Computed values

Q: What does DFT (r2SCAN) give for orthorhombic ZnGaPS (space group Pmm2, orthorhombic)?
A: The energy of formation is -0.73 eV per atom.

Task: estimate the r2SCAN+rVV10 result for the (001) surface of MoRe16OsAs42 (space group Cm).
Answer: surface energy 1.26 J/m²

Task: estimate the DFT (r2SCAN) result for monoclinic ZnSc3Ga5TiO15 (space group C2/m, monoclinic).
Answer: shear modulus 67 GPa and Young's modulus 177 GPa

Task: estimate the DFT (r2SCAN) result for trigonal Ti3Cd2B4 (space group P-3m1, trigonal).
Answer: density 6.23 g/cm³, energy above competing phases 18 meV/atom, cohesive energy 5.30 eV/atom and states at Fermi level 0.23 per eV per atom

Task: estimate the DFT (r2SCAN) result for hexagonal Th6RuSb2 (space group P-62m, hexagonal).
Answer: energy of formation -0.66 eV per atom

Task: estimate the DFT (r2SCAN) result for the orthorhombic La2Pd6Si(1 0 1) surface (space group Immm, orthorhombic).
Answer: surface energy 1.11 J/m²

Task: estimate the DFT (r2SCAN) result for rhombohedral ZnPt3O7 (space group R-3, rhombohedral).
Answer: bulk modulus 108 GPa

Task: estimate the hybrid DFT (HSE06) result for monoclinic K2CaSnO4 (space group P2/c, monoclinic).
Answer: energy of formation -1.97 eV per atom

Q: What does DFT (r2SCAN) give for the (401) surface of LiSrCu (space group C2/m)?
A: The work function is 2.66 eV.

Q: What does r2SCAN+DMFT at 600 K with a fixed double counting give for Fe2Co4NiAl3 (space group R-3m) (double counting: fixed, kelvin: 600)?
A: The magnetic ions' share of the states at the poorer edge of the gap by DMFT, taken as 0 if there is no gap or a wide band sets it is 0.00 %.

Q: What does hybrid DFT (HSE06) give for M'-LuTaO4 (space group P2/c)?
A: The calculated least direct gap is 6.11 eV.

Task: estimate the DFT (r2SCAN) result for orthorhombic Sc6Ni5 (space group Immm, orthorhombic).
Answer: volume 16.7 Å³ per atom

Q: What does DFT (r2SCAN) give for tetragonal YFe4Ge2 (space group P4_2/mnm, tetragonal)?
A: The energy of formation is -0.27 eV per atom.

Task: estimate the DFT-LDA result for rhombohedral Y6Zr3N8F2 (space group R-3m, rhombohedral).
Answer: volume 12.9 Å³ per atom

Q: What does DFT (r2SCAN) give for trigonal CoNiAlSi2 (space group P3m1, trigonal)?
A: The bulk modulus is 191 GPa.

Q: What does DFT (r2SCAN) give for tetragonal Ti2RuAg2 (space group I4/mmm, tetragonal)?
A: The volume is 16.2 Å³ per atom.

Q: What does DFT (r2SCAN) give for the orthorhombic Y5Ni10Al2(1 1 0) surface (space group Imm2, orthorhombic) (spin-restricted)?
A: The work function is 3.47 eV.

Task: estimate the DFT (r2SCAN) result for orthorhombic TaRh (space group Pmma, orthorhombic).
Answer: energy of formation -0.47 eV per atom

Task: estimate the DFT (r2SCAN) result for orthorhombic Ti2BiO (space group Cmmm, orthorhombic).
Answer: net moment 0.00 μB per atom

Measurements on IrAs2 (arsenopyrite type, P21/c) find an optical gap of 1.0 eV (powder, 298 K, approximate value, diffuse reflectance).
Task: estimate the hybrid DFT (HSE06) result for orthorhombic IrAs2 (space group Fdd2, orthorhombic).
Answer: calculated least direct gap 1.50 eV and calculated band gap with spin-orbit coupling 1.02 eV

Task: estimate the r2SCAN+rVV10 result for tetragonal Ga2Te3 (space group I-4, tetragonal).
Answer: shear modulus 19 GPa and Young's modulus 48 GPa

Q: What does DFT (r2SCAN) give for Ac2Pd6Si (space group P4mm)?
A: The bulk modulus is 112 GPa.

Task: estimate the DFT (r2SCAN) result for trigonal Nb6Si2O11 (space group P-3m1, trigonal).
Answer: bulk modulus 224 GPa

Q: What does BEEF-vdW, on RPBE's structures give for the C49 TiSi2(0 2 1) surface (slab: large)?
A: The adsorption energy of Cl by BEEF-vdW is -1.39 eV, the adsorption energy of OH by BEEF-vdW is -1.18 eV and the adsorption energy of Cl less that of OH by BEEF-vdW is -0.21 eV.